Simulation summary

compound & space group & method & E_f [eV per atom] \\
\hline
Ni6Zn5Ga & P2/m, No. 10 & r2SCAN & -0.29 \\
LaNbO4 & Cmc21 & r2SCAN & -3.39 \\
C4H2Cl2N2 & P2_1/c, No. 14 & r2SCAN+rVV10 & -0.04 \\
Cu2NiSbS4 & I-42m, No. 121 & r2SCAN & -0.29 \\
Y8ZnAl2 & C2/m, No. 12 & r2SCAN & -0.21 \\
CuNb2O6 & P-1, No. 2 & r2SCAN+U & -2.49 \\
Zr6AlSe2 & Pnnm & r2SCAN & -0.85 \\
La8Ru3Ir2 & C2/m & r2SCAN & -0.44 \\
Pm6CoBr10 & P-1, No. 2 & r2SCAN+rVV10 & -1.78 \\
BaIrN & P4_2/mmc, No. 131 & r2SCAN & -0.66 \\
BaFe2Si2 & I4/mmm & r2SCAN & -0.22 \\
CsCeMnO3 & Cmcm, No. 63 & r2SCAN+U & -2.53 \\
BaAgInGe2 & I-4m2, No. 119 & r2SCAN & -0.39 \\
ScHf3Ir12 & P4/mmm, No. 123 & r2SCAN & -0.80 \\
Y6Mg23Te & Fm-3m, No. 225 & r2SCAN & -0.19 \\
Y3Mg3CuZn2 & P-62m, No. 189 & r2SCAN & -0.28 \\
AuInZrTe3 & P2_1/m, No. 11 & r2SCAN+rVV10 & -0.59 \\
CuTh2(PO4)3 & C2/c, No. 15 & r2SCAN & -2.92 \\
Ba6Ag2Au & P2_1/c, No. 14 & r2SCAN & -0.29 \\
MgZr3Mn2 & P4/mmm & r2SCAN & -0.01 \\
CoRuAs6 & C2/m, No. 12 & r2SCAN & -0.25 \\
CaTe2O5 & Pbcn, No. 60 & r2SCAN & -1.73 \\
Y3Ni3Ga8 & Cm, No. 8 & r2SCAN & -0.60 \\
Y3RhPd2In3 & P-62m, No. 189 & r2SCAN & -0.87 \\
CdIn6Cl8 & R-3, No. 148 & r2SCAN+rVV10 & -1.06 \\
Cr2Rh5Ge & Pbam & r2SCAN & -0.29 \\
CaYAgSe2S & Cmcm, No. 63 & r2SCAN & -1.71 \\
CrPd3 & I4/mmm, No. 139 & r2SCAN & -0.14 \\
TiMnRuAl & F-43m, No. 216 & r2SCAN & -0.58 \\
Pd4AgBi & C2/m, No. 12 & r2SCAN & -0.15 \\
Mg6InSn & P-6m2, No. 187 & r2SCAN & -0.11 \\
GdGaGe2O7 & P2_1/c, No. 14 & r2SCAN & -2.36 \\